First-principles data

1T-titanium diselenide; vdW-DF; mean density of states in a window of roughly ±0.4 eV centred on EF: 0.299 states/eV per atom
Co1 Ni3 Si8 [Pm-3m, cubic], substitutional Mn on the Ni site, substituted fraction x = 1/6; PBEsol; mean density of states in a window of roughly ±0.4 eV centred on EF: 0.248 states/eV per atom
Hf1 Si4 Zr1 [Pmma, orthorhombic]; PBE; mean density of states in a window of roughly ±0.4 eV centred on EF: 0.252 states/eV per atom
Nb1 Ru5 Ta1 Ti3 [Pm, monoclinic]; BLYP; mean density of states in a window of roughly ±0.4 eV centred on EF: 0.850 states/eV per atom; mixing energy relative to Ti₃Nb₂Ru₅ and Ti₃Ta₂Ru₅ in the P2/m structure: 1.089 meV atom⁻¹